{"formula": "beta-Si3N4", "sg": "P63/m", "case": "Mn on Si's site, charge +1, spin 1, about Cs symmetry", "xc": "HSE06 hybrid DFT", "net spin on all the Mn atoms [electrons]": 2.03, "net spin on all the N atoms [electrons]": -0.09, "net spin on all the Si atoms [electrons]": 0.06}
{"formula": "diamond cubic silicon", "sg": "Fd-3m", "case": "Mn_i, charge q = +1, electron spin 2, symmetry ≈ C_3v", "xc": "HSE06 hybrid DFT", "net spin on all the Mn atoms [electrons]": 3.76, "net spin on all the Si atoms [electrons]": 0.24}